First-principles data

At the r2SCAN on HSE06 geometries level, N<sub>i</sub>–N<sub>i</sub> in AlN (charge +1, spin 1/2, about C1 symmetry) shows a total spin population on the Al atoms of 0.07 electrons and a total spin population on the N atoms of 0.93 electrons.

At the r2SCAN on HSE06 geometries level, Mg<sub>Al</sub>–Mg<sub>Al</sub> in θ-Al<sub>2</sub>O<sub>3</sub> (charge +1, spin 3/2, on the Al site with 4 O at a mean 1.77 Å and the Al site with 6 O at a mean 1.93 Å, about C1 symmetry) shows a total spin population on the Al atoms of -0.05 electrons, a total spin population on the Mg atoms of -0.01 electrons and a total spin population on the O atoms of 3.06 electrons.